Calculated properties

Crystal, Symmetry, Case, Theory, Result, expt.
Ta2WSi6, C222, -, optB88-vdW, theoretical band gap 0.00 eV, -
trigonal HgTe, "P3221, trigonal", biaxially strained by +1.5% in the (0001) plane, PET-MAD-S 1.6 (machine-learned potential), lowest optical phonon at the zone centre (negative if imaginary) 24.33 cm⁻¹, -
Ag2NiSn, Pmm2, +4.5% biaxial strain in the (001) plane, SevenNet-l3i5 (machine-learned potential), "energy relative to the unstrained cell 19.21 meV/atom; mean in-plane stress, positive in tension 3.981 GPa", -
orthorhombic Fe2CoNi, "Pmmm, orthorhombic", -, MACE-MPA-0 (machine-learned potential), energy of formation 0.00 eV per atom, -
HgAs2O6, P-31m, -, r2SCAN meta-GGA, theoretical smallest direct gap 2.148 eV, -
orthorhombic HfTi3O8, "C222, orthorhombic", uniaxial strain ∥ [100]: +0.75%, DFT (PBEsol), "energy relative to the unstrained cell 0.310 meV/atom; uniaxial stress, positive in tension 1.175 GPa", -
cubic IrSn2, "Fm-3m, cubic", under 4 GPa, DFT (PBEsol), lowest optical phonon at the zone centre (negative if imaginary) 156.9 cm⁻¹, -
spinel Sn3N4, Fd-3m, -, PET-OMat-S (machine-learned potential), shear modulus (Hill average) 94.45 GPa; Young's modulus (Hill average) 235.2 GPa; elastic constant C11 237.8 GPa; elastic constant C12 112.1 GPa; elastic constant C44 124.1 GPa; Poisson's ratio (Hill average) 0.245, "shear modulus = 64 GPa (γ, spinel, nanoindentation)"